Calculated properties

Calculations on Ba2Y2O5 (C2/m) with r2SCAN yield a mean distance from the Y site to its 5 nearest neighbours of 2.300 Å.